Crystal & Space group & Case & Method & Result \\
\hline
SnAg$_{3}$Mg$_{4}$ & R$\bar{3}$m & - & LDA & electronic density of states near the Fermi level (within about 0.2 eV) 0.285 states/eV per atom \\
ZnCo$_{2}$Zr & P4/mmm & neutral Co vacancy, 32-atom supercell, referenced to the pure elements & r2SCAN & formation energy E$_{f}$ 1.10 eV \\
AlAg$_{2}$ & P2$_{1}$/m & - & r²SCAN+SOC & electronic density of states near the Fermi level (within about 0.2 eV) 0.256 states/eV per atom \\
CaMnIrGe2 & I-4m2 & - & r²SCAN+rVV10 & magnetization M 0.57 Bohr magnetons per atom \\